Calculations on K₂MgH₃F (space group Immm) with HSE06+BSE yield an E_b^exc of the direct-exciton ground state of 0.850 eV, a photon energy of the first optically allowed exciton resonance of 4.167 eV and a RI at 589 nm (incl. excitons) of 1.889. With HSE06, we obtain for Y₂LaSi₆ (space group P6/mmm) (fixed Ca₂LaSi₆ cell) a calculated energy band gap of 0.00 eV. Calculations on Sc₂Co (space group I4/mcm) with HSE03 yield a DOS near E_F (about ±0.2 eV) of 0.927 states/eV per atom. Calculations on SrSc₂Te₄ (space group P2/m) with PBEsol yield a mean atomic volume of 32.4 Å^3/atom. Calculations on TaMoN₂ (space group Cmc2₁) with HSEsol yield a calculated energy band gap of 0.00 eV. Calculations on Hf₂PdIr (space group Fm-3m) (fixed Hf₂MnIr cell) with r²SCAN (remark: doubtful) yield an average v_F of 5.396 10⁵ m/s. Calculations on ScPtPdIn (space group F-43m) with optB88-vdW yield a ΔE_f of -0.91 eV/atom. Calculations on vacancy-ordered double perovskite Cs₂TeBr₆ (space group Fm-3m) with r²SCAN yield a m_h* (harmonic average over directions) of 1.719 mₑ. With LDA, we obtain for Nb5Ga (space group P2/m) (-0.75% uniaxial strain along [100]) a calculated energy band gap of 0.00 eV. Calculations on ordered Mg₀.₂₅Cd₀.₇₅S (space group R3m) with HISS (remark: without LO-TO splitting) yield a highest phonon wavenumber at q = 0 (without LO–TO splitting) of 377 cm⁻¹. Calculations on LuTi₂InC (space group P4/mmm) (fixed ScTi₂InC cell) with PBEsol (remark: without LO-TO splitting) yield a highest phonon wavenumber at q = 0 (without LO–TO splitting) of 700 cm⁻¹. Calculations on V3Al4 (space group Immm) with WC (remark: doubtful: it includes the strain energy of another functional's geometry) yield a ΔE_f of -0.11 eV/atom.